| Crystal | Case | Functional | Remark | Hf 4f7/2 binding energy (referenced to the vacuum level of the adsorbate-free surface, calibrated to one measured line) [eV] |
|---|---|---|---|---|
| HfO2(-111) (monoclinic, hydroxylated, 2.3 terminal OH nm⁻² + 2.3 bridging OH nm⁻²) | surface Hf atom (bonded to 6 O, and to O of the adsorbate; 1.6 Å below the adsorbate-free surface's top heavy atom; one of 2 alike) beside intact adsorbed SiPh(OMe)3, adsorbed at an areal density of 0.76/nm² | r2SCAN ΔSCF on r2SCAN+rVV10 geometries | its lab check passed, but had no case like this; its calibration, in a metal, may not carry over; less sure for a transition metal in a compound | 21.46 |